gaseous NH2I (name: iodoamine) was studied in CCSD(T)//ωB97X-D3(BJ) (remark: not checked against measurements), where its first adiabatic ionization energy equals 8.96 eV, its VEA equals 0.07 eV, its adiabatic EA with the anion optimized to a complex of weakly interacting fragments equals 1.48 eV and its anion VDE (anion is a weakly bound complex of fragments) equals 3.32 eV.
gaseous NbEtF3 (name: ethyltrifluoroniobium) was studied in ωB97M-V//ωB97X-D3(BJ) (remark: not checked against measurements), where its first adiabatic ionization energy equals 7.33 eV.
Within ωB97M-V//ωB97X-D3(BJ), gaseous IrF4 (name: iridium tetrafluoride) (remark: not checked against measurements; a ground state's spin is unsure) is found to have a first adiabatic ionization energy of 12.26 eV.
gaseous HNMe2 (name: dimethylamine) was studied in r2SCAN-D4//ωB97X-D3(BJ), where its first adiabatic ionization energy equals 7.94 eV.
Within ωB97M-V//ωB97X-D3(BJ), gaseous ReO2 (name: rhenium dioxide) (remark: not checked against measurements; a ground state's spin is unsure) is found to have a first adiabatic ionization energy of 9.34 eV.
Within r2SCAN-D4//ωB97X-D3(BJ), gaseous CoCl3 (name: cobalt trichloride) (remark: not checked against measurements; an electronic state is unsure) is found to have an adiabatic ionization potential with rearrangement of the cation of 11.45 eV.
Within ωB97M-V//ωB97X-D3(BJ), gaseous Si(tBu)F (name: (tert-butyl)fluorosilicon) (remark: not checked against measurements) is found to have a first adiabatic ionization energy of 8.01 eV.
gaseous MoCp2Br (name: bromobis(cyclopentadienyl)molybdenum) was studied in r2SCAN-D4//ωB97X-D3(BJ) (remark: not checked against measurements; a ground state's spin is unsure), where its first adiabatic ionization energy equals 6.24 eV.
gaseous Ru(C2Me2)(CO)3 (name: (2-butyne)tricarbonylruthenium) was studied in ωB97M-V//ωB97X-D3(BJ) (remark: not checked against measurements; far from the other functionals), where its first adiabatic ionization energy equals 7.04 eV.
Within ωB97M-V//ωB97X-D3(BJ), gaseous W(OMe)4 (name: tetramethoxotungsten) (remark: not checked against measurements) is found to have a first adiabatic ionization energy of 6.14 eV and an electron affinity E(optimized neutral) − E(optimized anion) of 0.36 eV.
gaseous CoH2F (name: fluorodihydridocobalt) was studied in B2GP-PLYP-D3(BJ)//ωB97X-D3(BJ) (remark: not checked against measurements; a ground state's spin is unsure; a species has a lower, rearranged form), where its adiabatic ionization potential with rearrangement of the cation equals 7.14 eV and its VEA equals 1.27 eV.
gaseous BMe(iPr) (name: isopropyl(methyl)boron) was studied in ωB97M-V//ωB97X-D3(BJ) (remark: not checked against measurements), where its first adiabatic ionization energy equals 5.71 eV.
Within ωB97M-V//ωB97X-D3(BJ), gaseous GeOI (name: iodooxogermanium) (remark: not checked against measurements) is found to have an adiabatic ionization potential with rearrangement of the cation of 8.01 eV and an electron affinity E(optimized neutral) − E(optimized anion) of 3.59 eV.
gaseous SiH(SiH3)2 (name: hydridobis(silyl)silicon) was studied in r2SCAN-D4//ωB97X-D3(BJ), where its first adiabatic ionization energy equals 7.57 eV.
Within PBE0-D3(BJ)//ωB97X-D3(BJ), gaseous IrO4 (name: iridium tetroxide) (remark: not checked against measurements) is found to have a first adiabatic ionization energy of 10.19 eV, a VEA of 3.17 eV, an electron affinity E(optimized neutral) − E(optimized anion) of 3.45 eV and an E(neutral) − E(anion) at the anion's equilibrium geometry of 3.69 eV.
Within ωB97M-V//ωB97X-D3(BJ), gaseous TiCl3Br (name: bromotrichlorotitanium) (remark: not checked against measurements) is found to have a first adiabatic ionization energy of 10.76 eV and a VEA of 2.59 eV.